DFT results

gamma-copper iodide (F-43m) by PBE+D3 -> Voigt–Reuss–Hill shear modulus 12.49 GPa, aggregate Young's modulus Y (VRH) 34.36 GPa, single-crystal elastic constant C11 55.05 GPa, single-crystal elastic constant C12 41.67 GPa, single-crystal elastic constant C44 18.94 GPa; vs measured: C11 45.1 GPa (sphalerite), C12 30.7 GPa (sphalerite), C44 18.2 GPa (sphalerite)
BaB2ZrO6 (R-3), -3% biaxial strain in the (0001) plane by DFT (PBEsol) (remark: doubtful) -> hole conductivity effective mass (directional harmonic mean) 2.533 m_e
SnPb7Pt2 (Cm), -1% biaxial strain parallel to (001) by DFT (PBEsol) (remark: doubtful: the k-mesh, or the interpolation on it, may be too coarse) -> N(E) within ~0.2 eV of E_F 0.533 states/eV per atom
VNaSeS (P-6m2) by DFT-LDA (remark: without LO-TO splitting) -> maximum zone-center phonon frequency (no LO-TO splitting) 451 cm-1